cubic SnTi3 in Pm-3m / PBEsol+SOC / average volume per atom: 17.4 Å³/atom
CsRbPdH4 in P-4n2 / GGA-PBEsol / E_form: -0.31 eV atom⁻¹
hexagonal Ti6BAs2 in P-62m / r2SCAN+rVV10 / average volume per atom: 14.7 Å³/atom
tetragonal PdCoTi4 in P4/mmm / MACE-MPA-0 (machine-learned potential) (remark: without LO-TO splitting) / highest-frequency Γ mode without LO–TO splitting: 317 cm^-1
V2PtGa in P4/mmm / r²SCAN / ρ(300 K): 28.2 uOhm cm
tetragonal MgCaGe in P4/nmm / GGA-PBEsol / average volume per atom: 23.2 Å³/atom
monoclinic Bi2Ag2RbCs3 in Pm / PET-OMat-S+D3(BJ) (machine-learned potential) / E_form: -0.28 eV atom⁻¹
trigonal MnLaSbO6 in P312 / LDA / magnetic moment per atom: 0.33 μB/atom
trigonal Zn3HgSe3Te in P3m1 / GGA-PBEsol / E_form: -0.45 eV atom⁻¹
monoclinic AgKRbP in P2_1/m / HSE / unit-cell parameter a: 6.316 Å / b-axis lattice constant: 6.091 Å / length of lattice vector c: 6.514 Å / crystallographic density Dx: 3.610 g/cc / average nearest-neighbor distance ⟨dNN⟩: 2.932 Å / β (conventional cell): 104.8 °
orthorhombic Mo3Ta5 in Pmm2 / GGA-PBEsol / softest optical mode frequency at q = 0 (negative if unstable): 107.4 cm^-1 / λ: 0.413 / electronic mean free path at T = 300 K: 8.600 nm
W5Ru3 in Cmmm / HSE / θD from elastic constants: 401.4 K
hexagonal Zr6Sr5BaO18 in P-6m2 / MACE-MPA-0 (machine-learned potential) / E_form: -3.30 eV atom⁻¹
InB4P3As2 in I-4m2 / GGA-PBEsol / E_form: -0.15 eV atom⁻¹
tetragonal ZnLuCa in I4mm / SevenNet-l3i5 (machine-learned potential) (remark: without LO-TO splitting) / highest-frequency Γ mode without LO–TO splitting: 138 cm^-1
NbIr2Pt in P4/mmm / HSE / density of electronic states g(E) within roughly 0.4 eV on either side of the Fermi level: 0.415 states/eV per atom / frequency of the highest optical mode at Γ in the computed cell: 204.5 cm^-1 / mixing energy relative to NbIr3 and NbPt3 in the Pm-3m structure: 14.03 meV atom⁻¹
InGa7Se6S2 in P3m1, -1% uniaxial strain along [11-20] / MACE-MPA-0+D3(BJ) (machine-learned potential) / total energy per atom referenced to zero strain: 0.585 meV atom⁻¹ / uniaxial normal stress (compression negative): -0.773 GPa
LiHgCl3 in C2/m / HSE06+D3(BJ) (remark: without LO-TO splitting) / highest-frequency Γ mode without LO–TO splitting: 327 cm^-1
Na2TiSe3 in Imm2, on the lattice of Ag2TiSe3 / PBE0+SOC / calculated Eg^dir: 3.452 eV
trigonal Pb2Cd2SSe3 in P3m1 / LDA / directional harmonic mean hole mass ⟨1/mh*⟩⁻¹: 0.602 m₀
tetragonal IrTa2 in I4/mcm / GGA-PBEsol / softest optical mode frequency at q = 0 (negative if unstable): 91.42 cm^-1 / ab-plane electron-phonon resistivity at 300 K: 73.73 uOhm cm / e-ph resistivity at 300 K (I ∥ c): 62.47 uOhm cm / λ: 0.650 / electronic mean free path at T = 300 K: 2.292 nm
tetragonal SrNa2SiO4 in I-42m / SOGGA11 (remark: doubtful: it relaxed to a cell whose proportions differ from the given one's by over 8%) / incompressibility: 47 GPa
rhombohedral Bi2PbO4 in R-3m / LDA / effective mass of electrons: 1.66 m₀
hexagonal PdCaO3 in P6_322 / r2SCAN+D3(BJ) / E_form: -1.66 eV atom⁻¹